Calculated properties

At the TM level, VW2 in I4/mmm shows a volume of 14.9 Å³ per atom. At the LDA level, 2H-niobium disulphide (+2.4% (0001) biaxial strain) shows a density of states within about 0.2 eV of the Fermi level of 0.947 states/eV per atom, an energy relative to the unstrained cell of 15.31 meV/atom and a mean in-plane stress, positive in tension of 5.768 GPa.